Simulation summary

1. ScZr6In (P4/mmm), (101) surface, ending in 2 Zr over ZrIn: r2SCAN meta-GGA work function 3.29 eV
2. tetragonal Ti$_{5}$FeSb$_{2}$(110) (I4/mcm, tetragonal), 2 Ti termination above Sb: r2SCAN meta-GGA work function 3.64 eV
3. cubic Co$_{3}$SnB(100) (Pm-3m, cubic), Co$_{2}$B termination above CoSn: r2SCAN meta-GGA work function 5.20 eV
4. Ag2ZnSnTe2S2 (Fmm2), (001) surface, ending in 2 Ag over 2 S: r²SCAN+rVV10 work function 4.24 eV